DFT results

Crystal  System  Functional  Remark  Effective correlation energy U (charge -1) [eV]
a Si vacancy near the interface of SiO2 on the polar faces of 4H-SiC (model 4)  1.3 Å into the 4H-SiC from interface 2, the C face, (000-1), of 4H-SiC against SiO2, at a site bonded to 4 C  HISS  one site in one model; the defect moves or rebonds away from this site; includes a wider rearrangement of the stack; its rebonding leaves an atom further out short of a bond; the same calculation in HSE06 missed its lab check  1.28